First-principles data

compound; system; functional; remark; infrared intensity per cell for polarization perpendicular to the surface [km/mol]
(101) surface of α-cristobalite SiO2 with 4.9 Q³ silanols/nm²; "band of the bend of OH bonded to Si (the higher in wavenumber of 2 such; one mode per cell) at the reacting site after the step O-SiMe3* + ZnEt2 → O-ZnEt* + SiMe3Et (earlier: SiMe3(NMe2) binds at O-H and loses NMe2 as HNMe2), simulation cell of 1.6 nm²"; rev-vdW-DF2; "not checked against measurements; the product may have lower forms"; 16
hydroxylated α-Al2O3(0001) slab bearing 15.3 bridging OH per square nanometer of surface; "band of the bend of OH bonded to two Al (mixed with the rock of CH3 bonded to Si; the lower in wavenumber of 2 such; 2 modes per cell) at the reacting site before the step O-H* + O-SiMe2(NMe2)* → (O)2SiMe2* + HNMe2 (earlier: SiMe2(NMe2)2 binds at O-H and loses NMe2 as HNMe2), simulation cell of 1.4 nm²"; rev-vdW-DF2; not checked against measurements; 19
amorphous InGaZnO4 with 6.9 OH/nm²; "band of the bend of OH bonded to Ga and In (the lower in wavenumber of 2 such; one mode per cell) at the reacting site before the step O-H* + O-MoO2Cl* → (O)2MoO2* + HCl (earlier: MoO2Cl2 binds at O-H and loses Cl as HCl), simulation cell of 1.2 nm²"; r²SCAN+rVV10; "not checked against measurements; one small patch, and a learned potential made the glass"; 3.4
(001) face of silicon (2×1 structure, rest of the surface covered with H); band of the antisymmetric deformation of SiH3 bonded to Ge (2 modes per cell) at the reacting site after the step SiH4(g) → SiH3* + H* (at the two atoms of one dimer (bare Si and bare Ge)), simulation cell of 2.4 nm²; r²SCAN+rVV10; "not checked against measurements; the product may have lower forms"; 3.4
bare Al(111); "band of the skeletal bend at CH bonded to two C and Ru (mixed with the antisymmetric Ru-C stretch of CH bonded to two C and Ru; the lower in wavenumber of 2 such; 2 modes per cell) at the reacting site after the step RuCp2 → Ru(C5H5)* + C5H5*, 1.1 nm² cell"; DFT-PBEsol; "not checked against measurements; the product may have lower forms"; 0.0
NH2/NH-terminated β-Si3N4(0001) (6.0 NH2 nm⁻², 6.0 NH nm⁻²); "band of the bend of NH bonded to two Si (the higher in wavenumber of 2 such; one mode per cell) at the reacting site before the step N-H* + N-Hf(NH2)3* → (N)2Hf(NH2)2* + NH3 (earlier: HfCl4 binds at N-H and loses Cl as HCl, then NH3 replaces the grafted group's Cl with NH2, releasing HCl (three times)), simulation cell of 1.5 nm²"; rev-vdW-DF2; not checked against measurements; 0.0
Ru(0001), with a quarter layer of O in hcp hollows (2×2); "band of the antisymmetric deformation of CH3 bonded to N (mixed with the umbrella of CH3 bonded to N; the 3rd highest in wavenumber of 3 such; one mode per cell) at the reacting site after the step SiMe3(NMe2) → SiMe3* + NMe2*, 1.0 nm² cell"; DFT-PBEsol; "not checked against measurements; the product may have lower forms"; 0.5